First-principles data

SevenNet-0 (machine-learned potential) gives Na3AgI3Br (space group Pm-3m) a formation energy of -1.17 eV atom⁻¹.
r2SCAN+SOC gives YAu4CuGa2 (space group P4/mmm) a formation energy of -0.36 eV atom⁻¹.
DFT-HSE06 gives Cu2HgSnS2Te2 (space group C2) a formation energy of -0.32 eV atom⁻¹.
vdW-DF gives KGaSe2 (space group I4/mcm) (remark: doubtful: it includes the strain energy of another functional's geometry) a formation energy of -1.03 eV atom⁻¹.